formula & space group & case & functional & remark & result \\
\hline
RhCu3Al6 & P3m1, no. 156 & Ga-on-Al substitution (site 1 of 6), 1 in 18 & DFT-HSE06 & - & substitution energy 0.20 eV \\
SrPdNiAl5 & Imm2, no. 44 & - & DFT-PBEsol & - & bulk modulus B 84 GPa \\
6H-BaFeO3 & - & - & PBEsol+DMFT & - & largest screened d-shell local moment in the paramagnetic phase 4.500 μB; max. instantaneous d moment 4.555 μB \\
ScWCr4 & F-43m, no. 216 & Mo-on-W substitution, 12.5% Mo & DFT-HSE06 & - & density of states within about 0.4 eV of the Fermi energy 0.406 states/eV per atom \\
InSb2Te4 & - & neutral Te antisite on the In site in a sheet, 28-atom cell & DFT-PBEsol & - & work function Φ 4.58 eV \\
Cs4Ag2PBi & Amm2, no. 38 & neutral Bi vacancy, 32-atom cell, from the pure elements & SOGGA & doubtful: it includes the strain energy of another functional's geometry & E_f 2.75 eV \\
PbGeTeO6 & P312, no. 149 & (11-20) slab, 5.1 Å film & HISS+SOC & - & calculated band-gap energy 5.19 eV \\
UReB4 & Cmmm, no. 65 & Hf-on-U substitution, 1 in 4 & r²SCAN+SOC & - & density of states within about 0.4 eV of the Fermi energy 0.503 states/eV per atom \\
Fe4PdNi5 & Pmmm, no. 47 & (110) slab, 4.1 Å film & HSE03 & - & calculated band-gap energy 0.00 eV \\
VWSn & I4/mmm, no. 139 & (110) slab, 8.9 Å film & DFT-HSE06 & doubtful & work function Φ 4.74 eV \\
Rb4MnBr6 & R-3c, no. 167 & - & r²SCAN+rVV10 & - & max. atomic spin moment m_s 4.630 μB \\
Rh2Pt & P-3m1, no. 164 & neutral Pt vacancy, 27-atom cell & DFT-r2SCAN & - & average outward breathing displacement of the defect's nearest neighbours -0.062 Å; maximum host-atom displacement Δr_max 0.084 Å \\
Ti3GeN & Cmcm & neutral Ti vacancy (15-fold site), 30-atom cell, from the pure elements & DFT-r2SCAN & - & E_f 3.27 eV \\
HfZr2Se3Te3 & P3m1, no. 156 & neutral Te vacancy (site 2 of 3), 36-atom cell, from the pure elements & optB88-vdW & doubtful: it includes the strain energy of another functional's geometry & E_f 2.92 eV \\
Cs4CuBr3 & Cmmm & - & DFT-r2SCAN & - & isotropic shear modulus μ (Hill approximation) 4.82 GPa; Young's modulus (Voigt–Reuss–Hill average) 12.50 GPa; VRH Poisson's ratio 0.297; aggregate compressional wave velocity V_P 2.181 km s⁻¹; transverse wave speed c_T in a polycrystalline solid 1.171 km s⁻¹; elastic-constant Debye temperature T_D 106.2 K \\
Nb4Ru & C2/m, no. 12 & - & HISS & - & density of states within about 0.4 eV of the Fermi energy 0.532 states/eV per atom \\